DFT results

At the r²SCAN+rVV10 level, an orthorhombic YF₃(010)/cubic C(110) stack shows a work of separation of 0.30 J m⁻² and an interface dipole potential of 0.03 eV. According to r²SCAN+rVV10, a cubic Y₃Al₅O₁₂(110)/perovskite LaLuO₃(001) stack has a work of separation of 2.44 J m⁻² and an interface dipole potential of 0.23 eV. According to r²SCAN+rVV10, a tetragonal CsN₃(110)/cubic SiC₂N₄(111) stack has a work of separation of 0.35 J m⁻². According to r²SCAN+rVV10, a cubic ZrO₂(110)/trigonal AlPO₄(101̄0) stack has a work of separation of 1.30 J m⁻² and an interface dipole potential of -1.87 eV. At the r²SCAN+rVV10 level, In(101) on Si3N4(10−10) (α-silicon nitride structure) (remark: this method failed its lab check) shows a work of separation of 1.19 J m⁻². At the r²SCAN+rVV10 level, a tetragonal Ti₅Te₄(110)/tetragonal TaP(001) stack (remark: the work of separation and contact potential missed their lab checks) shows a work of separation of 0.77 J m⁻² and a work function of Ti₅Te₄ minus that of TaP of -0.60 eV. According to r²SCAN+rVV10, P2/c Lu2WO6(100) on F-43m BeSe(110) has a work of separation of 0.98 J m⁻² and an interface dipole potential of -2.04 eV. At the r²SCAN+rVV10 level, a hexagonal C(0001)/tetragonal TaP(001) stack (remark: the work of separation and contact potential missed their lab checks) shows a work of separation of 0.42 J m⁻², a shortest nearest-neighbour distance across the interface of 3.36 angstrom and a work function of C minus that of TaP of -0.23 eV. According to r²SCAN+rVV10, an orthorhombic Si₂CN₄(100)/cubic C(110) stack has a work of separation of 1.93 J m⁻² and an interface dipole potential of -0.20 eV. According to r²SCAN+rVV10, a tetragonal AlInP₂(001) [zincblende (100)]/tetragonal Pb₂ZrTiO₆(110) [perovskite (100)] stack has a work of separation of 1.86 J m⁻², a shortest nearest-neighbour distance across the interface of 1.83 angstrom and an interface dipole potential of 1.80 eV. At the r²SCAN+rVV10 level, a cubic NiAl(110)/cubic Y₃Al₅O₁₂(110) stack (remark: this method failed a lab check: work of separation) shows a work of separation of 1.57 J m⁻². According to r²SCAN+rVV10, Fe(110) on a Mo₂C(101) substrate has a work of separation of 4.20 J m⁻², a work of adhesion (limited to the metal's work of cohesion) of 4.20 J m⁻² and an equilibrium contact angle of 61 degrees. At the r²SCAN+rVV10 level, Sn(100) on TiO2(100) (rutile structure) (remark: this method failed a lab check: a work of adhesion's change between two substrates) shows a work of separation of 0.56 J m⁻², a work of adhesion (limited to the metal's work of cohesion) of 0.56 J m⁻² and an equilibrium contact angle of 93 degrees. According to r²SCAN+rVV10, Cmc21 Si2N2O(100) on P63/mmc InGaO3(0001) has a work of separation of 2.45 J m⁻². At the r²SCAN+rVV10 level, P21/m MoTe2(001) on Cc Ga2S3(010) (remark: this method failed a lab check: work of separation) shows a work of separation of 0.26 J m⁻². At the r²SCAN+rVV10 level, an orthorhombic Zn₂SnO₄(100) [spinel (110)]/orthorhombic BaAu₂P₄(001) stack shows a work of separation of 1.26 J m⁻², a shortest nearest-neighbour distance across the interface of 2.41 angstrom and an interface dipole potential of 2.19 eV.